First-principles data

crystal & case & theory & result \\
\hline
OCHNCO adsorbed on Cu(111) & - & rev-vdW-DF2 & ΔZPVE on adsorption 0 eV; adsorbate net charge from Bader charge analysis -0.77 e; adsorption-induced work function shift Δφ for a surface area of 0.9 nm² per adsorbate 0.13 eV; maximum harmonic vibrational wavenumber of the adsorbate 2974 cm^-1 \\
RuO$_3$ adsorbed on the Ru(10$\bar{1}$1) surface & - & rev-vdW-DF2 & ΔZPVE on adsorption 0.03 eV; adsorbate net charge from Bader charge analysis -1.76 e; adsorption-induced work function shift Δφ for a surface area of 0.93 nm² per adsorbate 0.07 eV; maximum harmonic vibrational wavenumber of the adsorbate 546 cm^-1 \\
MoOCl$_3$ adsorbed on the Mo/N-terminated (001) surface of β-Mo$_2$N & - & rev-vdW-DF2 & ΔZPVE on adsorption 0.04 eV; adsorbate net charge from Bader charge analysis -1.36 e; adsorption-induced work function shift Δφ for a surface area of 1.08 nm² per adsorbate 0.37 eV; maximum harmonic vibrational wavenumber of the adsorbate 693 cm^-1 \\
NH$_3$ on the Al/Ni-terminated (110) surface of NiAl & - & rev-vdW-DF2 & ΔZPVE on adsorption 0.1 eV; adsorbate net charge from Bader charge analysis -0.05 e; adsorption-induced work function shift Δφ for a surface area of 0.94 nm² per adsorbate -1.00 eV; maximum harmonic vibrational wavenumber of the adsorbate 3415 cm^-1 \\
BF$_3$ adsorbed on the Rh(111) surface & - & rev-vdW-DF2 & ΔZPVE on adsorption 0.01 eV; adsorbate net charge from Bader charge analysis -0.07 e; adsorption-induced work function shift Δφ for a surface area of 1.01 nm² per adsorbate -0.04 eV; maximum harmonic vibrational wavenumber of the adsorbate 1383 cm^-1 \\
Co(acac)2 adsorbed on Co/Si-terminated CoSi2(110) & acac: acetylacetonate & rev-vdW-DF2 & ΔZPVE on adsorption -0.01 eV; adsorbate net charge from Bader charge analysis -1.95 e; adsorption-induced work function shift Δφ for a surface area of 1.62 nm² per adsorbate -1.07 eV; maximum harmonic vibrational wavenumber of the adsorbate 3110 cm^-1 \\
TiCpCl3 adsorbed on Al-terminated Al3Ti(110) & - & rev-vdW-DF2 & ΔZPVE on adsorption -0.01 eV; adsorbate net charge from Bader charge analysis -0.86 e; adsorption-induced work function shift Δφ for a surface area of 1.4 nm² per adsorbate -0.53 eV; maximum harmonic vibrational wavenumber of the adsorbate 3161 cm^-1 \\
Mo(110) slab with adsorbed atomic Cl & - & rev-vdW-DF2 & ΔZPVE on adsorption 0.03 eV; adsorbate net charge from Bader charge analysis -0.60 e; adsorption-induced work function shift Δφ for a surface area of 1.12 nm² per adsorbate -0.06 eV; maximum harmonic vibrational wavenumber of the adsorbate 243 cm^-1 \\
SiI$_3$CH$_2$CHCH$_2$ on a NiSi(010) surface terminated by both Ni and Si atoms (indexed with b < a < c) & - & rev-vdW-DF2 & ΔZPVE on adsorption 0.02 eV; adsorbate net charge from Bader charge analysis -1.17 e; adsorption-induced work function shift Δφ for a surface area of 1.16 nm² per adsorbate -0.72 eV; maximum harmonic vibrational wavenumber of the adsorbate 2955 cm^-1 \\
AlF$_3$ on the Al/Rh-terminated (110) surface of RhAl & - & rev-vdW-DF2 & ΔZPVE on adsorption 0.02 eV; adsorbate net charge from Bader charge analysis -0.39 e; adsorption-induced work function shift Δφ for a surface area of 1.01 nm² per adsorbate 0.68 eV; maximum harmonic vibrational wavenumber of the adsorbate 833 cm^-1 \\
AlBr adsorbed on Al-terminated γ-TiAl(110) & - & rev-vdW-DF2 & ΔZPVE on adsorption 0.04 eV; adsorbate net charge from Bader charge analysis -0.35 e; adsorption-induced work function shift Δφ for a surface area of 1.37 nm² per adsorbate 0.29 eV; maximum harmonic vibrational wavenumber of the adsorbate 448 cm^-1 \\
chd adsorbed on Si-terminated Mo3Si(110) & chd: 1,3-cyclohexadiene & rev-vdW-DF2 & ΔZPVE on adsorption 0.02 eV; adsorbate net charge from Bader charge analysis -1.11 e; adsorption-induced work function shift Δφ for a surface area of 1.35 nm² per adsorbate -0.45 eV; maximum harmonic vibrational wavenumber of the adsorbate 3045 cm^-1 \\